r²SCAN+rVV10 gives the band of the scissor of PH2 bonded to Si (one mode per cell) at the reacting site after the step PH3(g) → PH2* + H* (at two neighbouring top atoms (bare Si and bare Si)) on otherwise H-saturated Si(111) surface (1.2 nm² cell) (remark: the product may have lower forms) a harmonic vibrational frequency of 1075 cm^-1 and a harmonic wavenumber with deuterium substituted for hydrogen of 772 cm^-1.